Calculated properties

[HSE06 ΔSCF on r²SCAN+rVV10 geometries] clean GaN(10-10), Si atom (in C6H16NSi; bonded to 2 H and N, and to N of the surface) of reacted SiH3(NiPr2) (split into C6H16NSi (on Ga and N) and H (on Ga)), at a coverage of 1.01/nm² (remark: not checked against measurements; other products may be lower): core-level Si 2p3/2 binding-energy shift (relative to Si bonded to 3 H and N in gaseous SiH3(NiPr2)) = -0.14 eV
[HSE06 + a hydrogenic model with r²SCAN's band mass] cubic Al3GaP4 (space group P-43m, no. 215), Ge dopant on an Al site (GeAl), chemically ordered alloy (remark: this method missed its lab check): transition level above valence band (+1/0) = 2.16 eV, transition level below conduction band (+1/0) = 0.15 eV
[harmonic transition-state theory on rev-vdW-DF2] surface reaction N2H4(ads) → 2 NH2(ads) on Ru(0001) with CH2CHCHCH2 preadsorbed at a coverage of 2.0 nm⁻², supercell area of 1.02 nm² (remark: this method missed its lab check on clean surfaces' barriers): log10 of the forward rate constant in s⁻¹ (200 °C) = 9.5, log10 of the forward rate constant in s⁻¹ (300 °C) = 10.2, log10 of the forward rate constant in s⁻¹ (400 °C) = 10.6, log10 of the backward rate constant in s⁻¹ (300 °C, per site at unit coverages) = -7.2
[optB88-vdW//rev-vdW-DF2] Ir(hfac)(CO)2 adsorbed on Ir(211) precovered with 2.2 B per nm², 1.82 nm² cell, hfac: hexafluoroacetylacetonate (remark: the same calculation in rev-vdW-DF2 missed its lab check on clean surfaces; an adsorbed state may be short-lived; it binds differently on the clean surface): change in adsorption energy from the clean surface (positive if weaker) = 0.71 eV
[rev-vdW-DF2] OH adlayer on the Al/Cu-terminated (001) surface of η2-CuAl (axis setting b < c < a), supercell area of 1.23 nm² (remark: the surface itself rearranges; at best metastable in rev-vdW-DF2; lies above a mixture of thinner and denser layers in rev-vdW-DF2; may be far too high, as forms that rebuild the surface were set aside): work function (8.1 per nm²) = 5.16 eV, mean Bader charge per adsorbate (8.1 per nm²) = -0.85 e, work function (12.2 per nm²) = 3.67 eV, mean Bader charge per adsorbate (12.2 per nm²) = -0.84 e
[r²SCAN+rVV10] clean tungsten (110) surface, reaction SiCl4 → SiCl3* + Cl* (dissociative adsorption), 1.13 nm² supercell: zero-point correction to the adsorption energy before reaction = 0.01 eV
[ωB97M-V/SMD//B3LYP-D4] second intermediate that forms as the H2PO4⁻ ion splits the Si–N bond of an aqueous Si(NHSiH3)F2-NHSiH3 cluster used to model Si3N4, 3 further explicit waters, etchant at 1 mol/L, associative path; at this point: adduct: Si-N Wiberg bond order (bond to the leaving group) = 0.43, intrinsic atomic orbital charge on the central Si = 1.90 e, intrinsic atomic orbital charge on the leaving N = -0.95 e, Si-O Wiberg bond order (new bond) = 0.65
[r2SCAN] MgZnO2 (space group Pmc21), C on Mg's site, an ordered alloy: distance from the C atom to its nearest neighbour, O (charge 0) = 1.30 Å, displacement of the C atom from the lattice site (charge 0) = 1.47 Å
[BEEF-vdW on rev-vdW-DF2 geometries] unmodified HfO2(001) in the monoclinic phase, ordered monolayer of the thiol C11H25NS (R-SH → RS* + H*, R = 11-aminoundecyl, H* on a surface anion) (remark: not checked against measurements; the surface may rebuild to a lower form; a small difference, which magnifies errors): reaction energy per added molecule (on going from 2.53 to 3.79 per nm², negative if favourable) = -1.3 eV
[RPBE ΔSCF on r²SCAN+rVV10 geometries] bare Pt(111), C atom (in C3H9Si; bonded to 3 H and Si; one of 3 alike) of the adsorbed product of the step SiHMe3 → SiMe3* + H*, coverage 0.94 per nm² (remark: not checked against measurements; the program warned about the relaxation's electronic state; the product may have lower forms): core-level C 1s binding-energy shift (relative to C bonded to 3 H and Si in gaseous SiHMe3, after adding the adsorbate-free surface's work function) = -1.39 eV
[RPBE on r²SCAN geometries] hexagonal TaB2 (space group P6/mmm, no. 191), vacancy-mediated migration of Sb, Ta-site substitutional–vacancy pair, vacancy also on the Ta site (remark: not checked against measurements; activation energies built on it missed their lab check): migration barrier (within the (001) plane) = 5.35 eV, upper bound on the migration barrier (in all three dimensions) = 7.23 eV, top of the highest hop in which the guest moves (above the lowest guest-vacancy pair) = 1.95 eV
[r2SCAN] interstitial C near the interface of Al2O3 on 4H-SiC(0001), 1.7 Å into the 4H-SiC from interface 2, the C face, (000-1), of 4H-SiC against Al2O3, bonded to 2 C at charge +2, bonded to 2 C + 1 Si at charge -2 (remark: one site in one model; a metastable level in HSE06; includes a wider rearrangement of the stack; the defect moves or rebonds away from this site; not converged with the cell's size; the same calculation in HSE06 missed its lab check): transition level above valence band of 4H-SiC (+2/+1) = 1.23 eV, transition level above valence band of 4H-SiC (+1/0) = 0.28 eV